First-principles data

Mg4ZnS3Se2 [Cm] by PBEsol → maximum zone-centre phonon frequency ω_max of the modelled cell 355.6 1/cm, Zn5S3Se2–Mg5S3Se2 mixing energy (Cm endmembers as reference) 11.33 meV/atom
SrPt4Ag [F-43m, #216] by HISS → maximum zone-centre phonon frequency ω_max of the modelled cell 225.9 1/cm, Poisson's ratio from the Hill-averaged bulk and shear moduli 0.322, speed of sound (longitudinal, polycrystalline) 4.012 km s⁻¹, aggregate shear-wave velocity V_S 2.058 km s⁻¹, Debye temperature derived from elastic moduli 260.1 K
PtSnS4 [C2/m, #12] by rVV10 (remark: doubtful: it relaxed to a cell whose proportions differ from the given one's by over 8%) → maximum zone-centre phonon frequency ω_max of the modelled cell 319.6 1/cm
HgMgZnS3 [Cm] by HSE06 → maximum zone-centre phonon frequency ω_max of the modelled cell 360.2 1/cm, HgZn2S3–HgMg2S3 mixing energy (R3m endmembers as reference) 3.987 meV/atom
CaAl2Ge2O8 [P-3, #147] by r²SCAN+D3(BJ)-ATM → maximum zone-centre phonon frequency ω_max of the modelled cell 1085 1/cm
PbZn3TeS3 [Pm, #6] by BEEF-vdW → maximum zone-centre phonon frequency ω_max of the modelled cell 287.4 1/cm
InAl3P4 [Pmm2] by PBEsol → maximum zone-centre phonon frequency ω_max of the modelled cell 437.6 1/cm
K2ThI2Br4 [C2/m] by rVV10 → maximum zone-centre phonon frequency ω_max of the modelled cell 169.9 1/cm